[r2SCAN] AuPd2In2 (space group I4mm): formation energy = -0.28 eV per atom
[MACE-MPA-0+D3(BJ) (machine-learned potential)] Sc2Si4O11 (space group P-1): formation energy = -3.10 eV per atom
[mBEEF] Pr2Hf2O5S2 (space group I4/mmm) (remark: doubtful: it includes the strain energy of another functional's geometry): formation energy = -3.45 eV per atom
[PBEsol] Ta3W5 (space group R32): formation energy = 0.04 eV per atom
[HSE06] nickel germanide (space group F-43m) (remark: doubtful: it includes the strain energy of another functional's geometry): formation energy = 0.38 eV per atom
[PBEsol+D3] Mg2ZnSn3O6 (space group Cm) (remark: doubtful: it includes the strain energy of another functional's geometry): formation energy = -1.69 eV per atom
[r2SCAN] Ta2Co3Cu (space group R-3m) (remark: doubtful: a missing or small moment may come from starting with too little spin, or none): formation energy = 0.00 eV per atom
[MS1] BaTeBr (space group Immm): formation energy = -1.90 eV per atom
[r2SCAN] Ru2RhNi2Al5 (space group R-3m): formation energy = -0.83 eV per atom
[HSE06] NiPd3 (space group Cmmm): formation energy = -0.17 eV per atom
[r2SCAN] Y4CuSeS2 (space group P2/m): formation energy = -1.70 eV per atom
[PET-OMat-S (machine-learned potential)] PuGa (space group I4/mmm): formation energy = -0.42 eV per atom
[TM] GeHfO3 (space group Pm-3m): formation energy = -2.23 eV per atom
[HSE06] RbLiTiF6 (space group P312): formation energy = -3.42 eV per atom
[r2SCAN] Sc2Cu9Ga (space group P4/mmm): formation energy = -0.07 eV per atom
[r2SCAN] Pd2BiTe (space group P-6m2): formation energy = -0.36 eV per atom
[OFR2] Sr2RuFeO6 (space group C2/m) (remark: doubtful: it includes the strain energy of another functional's geometry): formation energy = -2.03 eV per atom
[PET-MAD-S 1.6 (machine-learned potential)] xenon difluoride (space group I4/mmm) (remark: doubtful: it includes the strain energy of another functional's geometry): formation energy = -0.57 eV per atom; vs experiment: formation enthalpy -164 kJ/mol (solid, 298 K)
[r2SCAN] Ba2IrRhAs2F2 (space group P-4m2): formation energy = -2.12 eV per atom
[AM05] TaZrSe2 (space group P63/mmc): formation energy = -0.54 eV per atom
[r2SCAN] ScZr2Au3Al3 (space group Amm2): formation energy = -0.76 eV per atom
[TPSS] LaTa2Ge2 (space group I4/mmm) (remark: doubtful: it includes the strain energy of another functional's geometry): formation energy = -0.55 eV per atom
[PBEsol] KInSe2 (space group I-42d): formation energy = -0.85 eV per atom
[PET-MAD-S 1.6 (machine-learned potential)] Sc3S4 (space group Cmmm): formation energy = -2.24 eV per atom